With r²SCAN+D3(BJ), we obtain for an atomically thin sheet of YCl in #166 (3 layers) a WF of 4.65 eV. With PET-OMat-S (machine-learned potential), we obtain for the (11-20) surface plane of NbSiC2 in #156 (4.8 Å film) a surface energy σ of 1.83 J/m2. With PBE, we obtain for L12 Fe3Pt in #221 a N(E) within ~0.2 eV of EF of 1.121 states/eV per atom, a ⟨vF⟩ of 3.091 10⁵ m/s, a degree of spin polarisation around EF of -60.82 % and a maximum site-projected spin moment of 2.719 μ_B. Experimentally, it has an ordered moment of 2.7 μB (Cu3Au type, for Fe, 4.2 K, atomically ordered). Calculations on Hg substituting for Ga (site 3 of 5) in Ga5AlP4As2 in P3m1 (1 in 15) with LDA (remark: doubtful) yield a ΔE_sub of 1.27 eV.